Simulation summary

When K2AgInCl6 in Fm-3m is calculated with PET-OMAD-S (machine-learned potential), the ΔEf is -1.4 eV per atom.
When SiO₂ in I4₁/amd, no. 141 is calculated with HSE, the computed widest DOS gap near the Fermi level EF is 7.655 eV and the computed highest occupied to lowest unoccupied eigenvalue gap is 7.655 eV. Experimentally, SiO2 (amorphous, fused silica) has a band gap of 9.0 eV (298 K).
We ran HSE06@PBE on the Cd₂ZnS₂Se (010) surface in Imm2, no. 44 (film 6.2 angstroms in thickness) and found that its computed lowest direct band-gap energy E_dir is 2.389 eV.
We ran HSE06@PBE on BiSbTe₂Se in R3m, no. 160 and found that its computed E_gap is 0.5 eV.